## VW3 [Fm-3m]
r²SCAN results
density of states at the Fermi energy including spin-orbit interaction: 0.38 per eV per atom
SOC-corrected cohesive energy: 6.94 eV/atom